DFT results

Within HSE06 hybrid DFT, an yttrium dopant on a hafnium site neighboring a strontium dopant on a hafnium site in HfO₂ (hafnium oxide) (No. 29) (charge 0, spin 1/2, about C1 symmetry, nucleus: O with 2 Hf at 2.06 Å, 1 Y at 2.25 Å and 1 Sr at 2.86 Å, 2.61 Å from the atom with the most spin) (remark: a lower, rearranged state exists; the electron may be partly the host's own) is found to have a principal ¹⁷O hyperfine value (smallest in size) of -2.05 MHz, a principal ¹⁷O hyperfine value (middle in size) of -2.30 MHz, a principal ¹⁷O hyperfine value (largest in size) of -31.8 MHz and a core-polarization part of the isotropic ¹⁷O hyperfine coupling of 8.24 MHz.